Computed values

- monoclinic HfO2 in P21/c, S on O's site next to Sn on Hf's site, charge +2, on the O site with 3 Hf at 2.04 to 2.14 Å: r²SCAN (remark: such values missed their lab check) ΔEB(O 1s) w.r.t. perfect bulk (initial-state approx., 1 atom, 3.2 Å from defect center) 0.56 eV, ΔEB(O 1s) w.r.t. perfect bulk (initial-state approx., 1 atom, 3.3 Å from defect center) 0.36 eV, ΔEB(O 1s) w.r.t. perfect bulk (initial-state approx., 1 atom, 3.7 Å from defect center) 0.69 eV, initial-state O 1s core-level binding-energy shift relative to the perfect crystal (single atom 3.8 Å from the defect center, lower value of the 2 inequivalent sites at that distance) 0.35 eV, initial-state O 1s core-level shift (CLS, binding-energy scale) from pristine bulk for one atom in the shell 3.8 Å from the defect center, higher in value of the shell's 2 site classes 0.62 eV, ΔEB(O 1s) w.r.t. perfect bulk (initial-state approx., 1 atom, 4.1 Å from defect center) 0.36 eV
- zircon-type HfSiO4, Si-Ti pair (SiHf–TiHf), defect charge of 0: r²SCAN (remark: such values missed their lab check) initial-state O 1s core-level binding-energy shift relative to the perfect crystal (single atom 3.2 Å from the defect center, lower value of the 2 inequivalent sites at that distance) -0.79 eV, initial-state O 1s core-level shift (CLS, binding-energy scale) from pristine bulk for one atom in the shell 3.2 Å from the defect center, higher in value of the shell's 2 site classes 0.51 eV, ΔEB(O 1s) w.r.t. perfect bulk (initial-state approx., 1 atom, 3.3 Å from defect center) 0.95 eV, ΔEB(O 1s) w.r.t. perfect bulk (initial-state approx., 1 atom, 3.5 Å from defect center) 0.71 eV, ΔEB(O 1s) w.r.t. perfect bulk (initial-state approx., 1 atom, 3.6 Å from defect center) 0.04 eV, ΔEB(O 1s) w.r.t. perfect bulk (initial-state approx., 1 atom, 3.7 Å from defect center) 0.02 eV